Computed values

With RPA@r²SCAN, we obtain for rhombohedral HTaTe2 in #160 an energy of formation of -0.46 eV/atom.
With DFT (PBEsol), we obtain for orthorhombic BeS2Zn in #26 an energy of formation of -0.95 eV/atom.
Calculations on SrMgAsCl in R3m with PET-OMat-S (machine-learned potential) yield an energy of formation of -1.43 eV/atom.
Calculations on monoclinic Bi3Sc6Se2Te in #12 with HSE06 hybrid DFT yield an energy of formation of -1.20 eV/atom.
With BLYP, we obtain for MgGa4 in I4/m an energy of formation of -0.01 eV/atom.
With HSE06 hybrid DFT, we obtain for monoclinic Pt3Ti2 in #12 an energy of formation of -1.04 eV/atom.
With PET-OMat-S (machine-learned potential), we obtain for hexagonal vanadium diarsenide in #181 an energy of formation of -0.02 eV/atom.
Calculations on ZnCd5S4Se2 in Cm with optB88-vdW (remark: doubtful: it includes the strain energy of another functional's geometry) yield an energy of formation of -0.70 eV/atom.
With GAM, we obtain for rhombohedral AuBiTe2 in #166 an energy of formation of 0.02 eV/atom.
With r2SCAN meta-GGA, we obtain for TaSc2Ru3 in P4/mmm an energy of formation of -0.68 eV/atom.
With HSE06 hybrid DFT, we obtain for tetragonal C2Cr2Sr in #139 an energy of formation of 0.19 eV/atom.
With r2SCAN meta-GGA, we obtain for austenite GaMn2Ni an energy of formation of -0.19 eV/atom.
Calculations on RbSiH3 in P21/m with r2SCAN meta-GGA yield an energy of formation of -0.19 eV/atom.
Calculations on AgAuBr4 in C2/c with rVV10 yield an energy of formation of -0.49 eV/atom.
With DFT-LDA, we obtain for tetragonal Br2Cl2CsGeRb in #107 an energy of formation of -1.60 eV/atom.
With DFT-LDA, we obtain for orthorhombic CLaNi2P in #63 (remark: doubtful: it includes the strain energy of another functional's geometry) an energy of formation of -0.48 eV/atom.
With vdW-DF3-opt1, we obtain for hexagonal B6MgNb2 in #191 (remark: doubtful: it includes the strain energy of another functional's geometry) an energy of formation of -0.61 eV/atom.
With rVV10, we obtain for Ba2NH in P-3m1 an energy of formation of -0.65 eV/atom.
Calculations on LuSi2TaO8 in I-4 with r2SCAN meta-GGA yield an energy of formation of -3.17 eV/atom.
Calculations on Zr2AlC in R3m with OFR2 yield an energy of formation of -0.74 eV/atom.
With MACE-MPA-0 (machine-learned potential), we obtain for rhombohedral AuBa2P in #166 an energy of formation of -0.87 eV/atom.
With MACE-MPA-0+D3(BJ) (machine-learned potential), we obtain for monoclinic Ba2BiO5Sb in #4 an energy of formation of -2.21 eV/atom.
Calculations on SrTlClBr2 in P21/m with DFT (PBEsol) yield an energy of formation of -1.80 eV/atom.
With SOGGA, we obtain for hexagonal AgMgSn in #194 an energy of formation of -0.13 eV/atom.
Calculations on tetragonal O4SbV in #141 with rSCAN (remark: doubtful: it includes the strain energy of another functional's geometry) yield an energy of formation of -2.02 eV/atom.
With TM, we obtain for Sc2WB6 in P6/mmm an energy of formation of -0.84 eV/atom.
Calculations on monoclinic Bi4SSeTe4 in #8 with SevenNet-0+D3(BJ) (machine-learned potential) yield an energy of formation of -0.30 eV/atom.
With vdW-DF3-opt1, we obtain for trigonal GePb2Sn in #156 an energy of formation of 0.26 eV/atom.
Calculations on rhombohedral HfHgSe2 in #166 with PET-OMAD-S (machine-learned potential) yield an energy of formation of -0.92 eV/atom.
With SevenNet-l3i5 (machine-learned potential), we obtain for rhombohedral MnVZr2 in #166 an energy of formation of 0.11 eV/atom.
With mBEEF, we obtain for Al3GaP2Bi2 in C2 (remark: doubtful: it includes the strain energy of another functional's geometry) an energy of formation of -0.28 eV/atom.
Calculations on defect chalcopyrite zinc aluminum selenide with r2SCAN meta-GGA (remark: doubtful: it includes the strain energy of another functional's geometry) yield an energy of formation of -0.99 eV/atom.